With HSE06, we obtain for O-site As in wurtzite ZnO [#186] (in the q = -1 charge state) a minimum principal value of the onsite force-constant tensor Φii of the arsenic atom of 15.4 eV/Å², an on-site force constant of As along the intermediate principal axis of 15.6 eV/Å² and a largest eigenvalue of the on-site force-constant matrix of As of 15.6 eV/Å². Calculations on a free-standing 0.65 nm thick (112) film of TaP [I41md] (6 atomic layers, unlike faces with the top one Ta-terminated) with RPBE on rescaled r2SCAN geometries (remark: functionals differ widely on its moments) yield a density of states at the Fermi level of 0.876 states/(eV atom). With HSE06, we obtain for near-interface O vacancy in HfO2/Si(001) (HfO2 on the top face of Si(001), site bonded to 3 Hf in the amorphous HfO2, 2.7 Å from interface 1) (remark: one site in one model; one charge is only metastable; this method missed its lab check; includes rebonding) an unrelaxed charge transition level (0 → +1, initial-state geometry) with respect to the valence band top of Si of 0.29 eV, a reorganization energy in the final charge state, q = 0 → +1 of 0.99 eV and a mass-weighted distortion ΔQ (+1/0) of 15.0 amu^½ Å. With scalar-relativistic r2SCAN, we obtain for an isolated pair of neutral Al and Si atoms (lowest electronic state found, head-on collision, by centre-of-mass energy) (remark: not checked against measurements) a closest-approach distance at 1000 eV of 0.3786 Å and a closest-approach distance at 3000 eV of 0.2321 Å. Calculations on C at the coincidence interface of Ir(111) with Ti(0001) (most stable interstitial site, one solute atom per 1.02 nm², matched at 16:13 surface cells, rotated by 13.9°, Ti strained by 2.7% and 2.7%) with r2SCAN (remark: not checked against measurements; an idealized interface, with no sites tried inside the Ti; the interface's composition is only metastable; a lower structure may exist) yield a solute segregation energy, referenced to an interstitial site in bulk Ir (negative values favour segregation) of -2.42 eV. Calculations on the isolated neutral Na–Rb diatomic system (lowest electronic state found, unrestricted calculation) with scalar-relativistic MP2 (remark: unlike r2SCAN's) yield a net unpaired electron count at an internuclear distance of 0.8 Å of 0.00. With LAK on r2SCAN geometries, we obtain for a Zn atom (bonded to 4 O; 3.15 Å from the defect) at interstitial H (charge -1; as H on metal; nearest metals Zn at 1.6 Å, Zn at 1.7 Å, Zn at 2.5 Å, Zn at 2.9 Å and Zn at 3.1 Å) in low-density a-InGaZnO4 (ρ = 5.53 g/cm³) (remark: such values missed their lab check; a learned potential made the glass; usually not the lowest form at this charge; includes a lasting rearrangement of the glass) a ⁶⁷Zn quadrupolar coupling constant C_Q of -23.1 MHz. Calculations on the [B(H3SiO4)(OH)3]⁻ anion in water (tetrahedral, singlet, ligand bound by 1 O, protonated at O ×3; ligand, in any protonation state: silicate) with B3LYP-D4/C-PCM with 12 explicit outer waters yield a mean boron–ligand oxygen bond length of 1.476 Å, an average B–O distance to the hydroxo ligands of 1.480 Å, a total number of HBs donated to the outer solvating waters of 5 and a number of H-bonds accepted from outer-shell waters of 6. With rev-vdW-DF2, we obtain for the surface dissociation step CH3OH* + * → CH2OH* + H* on Al/Rh-terminated RhAl(110) a r(C···H) of the scissile bond in the transition structure of 1.57 Å, an imaginary frequency of the transition state (magnitude, rigid slab) of 938 1/cm, a Bader charge on the adsorbate in the transition state (net) of -0.27 e and a zero-point energy correction to the forward activation energy of -0.16 eV. With r2SCAN+rVV10, we obtain for MoO2Cl2/Ge(100)-p(2×2), clean surface with buckled dimers (non-dissociative adsorption, θ = 0.78 nm⁻²) a surface distortion energy of 0.66 eV, an adsorbate distortion energy of 1.56 eV, an adsorbate-surface interaction energy E_int at the adsorbed geometry of -3.75 eV, a nonlocal vdW term of the adsorption energy of -0.34 eV, a ΔZPE_ads of 0.01 eV and a highest harmonic ν̃ of the adsorbate of 1024 1/cm. With HSE06, we obtain for W-site In in 2H-WSe2 [#194] (remark: not checked against measurements) a q_max (stable charge states) of 0.00 e and a lowest stable charge state q of -2 e. With r2SCAN+rVV10, we obtain for a vacuum-separated HfO2 (111) slab containing 4 cation planes and constructed from the non-centrosymmetric orthorhombic structure (space group Pca2_1) (polar axis along c, 1×2 supercell, 1 O²⁻ transferred from the negative to the positive surface per 90 Å²) (remark: not checked against measurements; the k-mesh can miss a band edge) an ionization energy at the positive polar face of 7.22 eV, an ionisation energy at the polarisation's negative face of 6.86 eV, an electron affinity (positive polarization face) of 2.88 eV, an electron affinity (negative polarization face) of 2.52 eV and a calculated bandgap energy (counting any surface states) of 4.34 eV.